{"compound": "GaSb", "space_group": "R-3m", "system": "at 2 GPa", "method": "GGA-PBEsol", "mean atomic volume [Å³/atom]": 22.2}
{"compound": "Ba3ZrHf2O9", "space_group": "P4/mmm", "method": "r²SCAN", "mean atomic volume [Å³/atom]": 14.6}